First-principles data

formula  system  theory  remark  result
fluorinated monoclinic HfO2(-111), with 18.3 F per nm²  surface Hf atom (bonded to 4 F and 4 O; 2.3 Å below the adsorbate-free surface's top heavy atom) beside intact adsorbed MeOH, coverage 0.76 per nm²  r2SCAN ΔSCF on r2SCAN+rVV10 geometries  its lab check passed, but had no case like this; the surface is metastable, as it has a lower form; a bond of the surface opens; less sure for a transition metal in a compound  Hf 4f7/2 CLS relative to the substrate component 1.08 eV; Hf 4f7/2 BE shift from the substrate line (initial-state part only) 0.77 eV; Hf 4f7/2 core-level shift from the substrate line (final-state part only) 0.31 eV
amorphous SiO$_2$ bearing 4.1 OH groups per square nanometer  Hf atom (in Br2Hf; bonded to 2 Br, and to 2 O of the surface) of the adsorbed product of the step O-H* + O-HfBr3* → (O)2HfBr2* + HBr (earlier: HfBr4 binds at O-H and loses Br as HBr), at a coverage of 0.69/nm²  HSE06 ΔSCF on r2SCAN+rVV10 geometries  not checked against measurements; one small patch, and a learned potential made the glass; the surface is metastable, as it has a lower form; the product may have lower forms; less sure for a transition metal in a compound  ΔBE(Hf 4f7/2) vs. gas-phase HfBr$_4$ (reference Hf bonded to 4 Br) -0.69 eV